Calculated properties

formula & space group & case & method & remark & result & experiment \\
\hline
rock-salt titanium carbide & Fm$\bar{3}$m & - & RPBE & - & lattice constant a 4.3593 Å & a = 4.327 Å (NaCl type, 298 K) \\
InGaZnO$_{4}$ with an amorphous structure & - & O atom (bonded to 1 In and 2 Ga; 3.09 Å from the defect) at interstitial H (charge -1; as H on metal; nearest metals Ga at 1.8 Å, In at 2.0 Å, Zn at 2.3 Å, Ga at 2.9 Å and In at 3.2 Å) & r2SCAN & not checked against measurements; a learned potential made the glass; usually not the lowest form at this charge; includes a lasting rearrangement of the glass; without the cell's charged background, about 0.2 eV higher per unit of positive charge; with the core hole its sign may differ & O 1s BE shift (initial state only) vs. mean O BE of the defect-free film -0.17 eV; initial-state O 1s core-level binding energy shift relative to the same atom in the defect-free structure -0.07 eV & - \\
otherwise H-covered 4H-SiC(000-1) & - & reaction H(g) + NH2* → NH* + H2(g) (abstraction by a radical) at a surface C atom, a neighbouring C bears H, 0.98 nm² cell & HSE06-D3(BJ)//r2SCAN+rVV10 with a ωB97M-V cluster correction & r2SCAN+rVV10 missed its lab check on barriers; no saddle was found & overall barrier height including desorption, max(E$_{j}$ − E$_{i}$) over all states i and later states j 0.11 eV & - \\
OH-terminated amorphous SiO$_{2}$ (4.1 OH nm⁻²) & - & reaction O-H* + SiCl4 → O-SiCl3* + HCl, 1.45 nm² cell & optB88-vdW//r2SCAN+rVV10 & r2SCAN+rVV10 missed its lab check on barriers; one patch of a glass that a learned potential made; the adsorbed and transition states count from slightly different forms of the surface; the slab has a lower form & ΔE‡ (from the adsorbed state) 1.26 eV & - \\